1. Hf3Zr2Si4 (P41212): r²SCAN shear modulus 96 GPa, Young's modulus of elasticity 237 GPa
2. rhombohedral MgNi4O8 (No. 166), (01-12)-oriented surface: r2SCAN+U (remark: may be polar) surface energy σ 1.18 J m-2
3. orthorhombic Sr2GeSe4 (No. 40), temperature: 300: PBEsol lattice thermal conductivity along the most conductive direction at room temperature from the Boltzmann transport equation with PBEsol 0.59 W m-1 K-1, average κL at room temperature without isotope scattering (PBEsol, phonon BTE) 0.54 W m-1 K-1, 4ph share of the total scattering rate of heat-carrying phonons in a PBEsol phonon BTE calculation at room temperature 17.3 %, PBEsol BTE phonon MFP at 50% thermal conductivity accumulation at room temperature 4.8 nm, lattice thermal conductivity along the a axis at room temperature from the Boltzmann transport equation with the PBEsol functional 0.51 W m-1 K-1, κL along b at room temperature (BTE, PBEsol) 0.49 W m-1 K-1
4. HgZnS2 (R3m): r2SCAN's bands fitted to HSE06's (with spin-orbit coupling) E_CBM − E_VBM of the bands used (HSE06+SOC) 1.38 eV
5. YHfZr2N4 (R3m): r²SCAN shear modulus 156 GPa, Young's modulus of elasticity 386 GPa
6. cubic Sr3Nb4O12 (No. 204): r²SCAN net spin moment 0.00 μ_B/atom
7. monoclinic Mg8V5O16 (No. 12): r²SCAN shear modulus 102 GPa, Young's modulus of elasticity 251 GPa
8. tetragonal HfVSi (No. 129): r²SCAN color coordinate difference a* − b* -2.7
9. tetragonal SrTa4O6 (No. 123): r²SCAN net spin moment 0.00 μ_B/atom
10. stannite Cu2CdSiTe4: DD-RSH-CAM with spin-orbit coupling calculated excess of the smallest direct bandgap over the fundamental bandgap at the DD-RSH-CAM level 0.02 eV
11. tetragonal TiSnO4 (No. 113): HSE06 (remark: without LO-TO splitting) highest optical phonon frequency at Γ 800 cm^-1
12. pyrochlore yttrium hafnate (No. 227): r²SCAN net spin moment 0.00 μ_B/atom
13. BiTe2Se6 (C2/m): vdW-DF-cx net spin moment 0.00 μ_B/atom
14. B3 beryllium telluride, temperature: 300: r²SCAN lattice thermal conductivity along the most conductive direction at room temperature (BTE, r2SCAN) 77.62 W m-1 K-1, direction-averaged phonon thermal conductivity of the isotopically pure crystal at room temperature from the Boltzmann transport equation with r2SCAN 153.70 W m-1 K-1, 4-phonon to total scattering rate ratio τ_4ph⁻¹/τ_tot⁻¹ for heat-carrying modes at room temperature (r2SCAN) 10 %, thermal-conductivity-weighted median phonon mean free path at room temperature from r2SCAN BTE calculations 162.7 nm, a-axis lattice thermal conductivity at room temperature (r2SCAN, phonon BTE) 77.62 W m-1 K-1, b-axis lattice thermal conductivity at room temperature from the Boltzmann transport equation with r2SCAN 77.62 W m-1 K-1
15. tetragonal Sc3TaCo4 (No. 123), (110)-oriented surface: r²SCAN surface energy σ 2.05 J m-2
16. Y3InN (Pm-3m): Meep, on r2SCAN WGP extinction ratio at 365 nm 20.4 dB, optical transmission through the wire-grid polarizer (WGP) at 365 nm 64 %